Computed values

| Formula | Space group | System | Theory | Remark | Substitution energy [eV] |
|---|---|---|---|---|---|
| Ga2 O9 Sr3 Ta1 | P-3m1, No. 164 | gallium-site germanium, 1 out of 4 | DFT-r2SCAN | - | -1.45 |
| Al2 Ga1 Zr1 | P4/mmm, No. 123 | zirconium-site scandium, 1 out of 8 | SevenNet-l3i5 (machine-learned potential) | - | -0.16 |
| ZrSnS2Te2 | P3m1 | Fe substituting for Sn (next to 6 Te), 1 in 8 | DFT (LDA) | doubtful: it includes the strain energy of another functional's geometry | 0.27 |
| Sc2C | P-3m1 | Li substituting for Sc, 1 in 18 | DFT-PBEsol | - | 1.52 |